Simulation summary

solid Hf(C12H26N2O2)(OiPr)2 (C12H26N2O2 has SMILES CN(CCN(C)CC(C)(C)[O-])CC(C)(C)[O-]), molecular crystal, space group P-1, 2 formula units per primitive cell, hypothetical packing copied from the Ti analogue by rev-vdW-DF2 -> average Hf–O bond length 2.003 Å, average Hf–N bond length 2.428 Å, shortest H···H contact between neighboring molecules 2.20 Å, shortest intermolecular d(C···H) 2.87 Å, shortest C···C contact between neighboring molecules 3.58 Å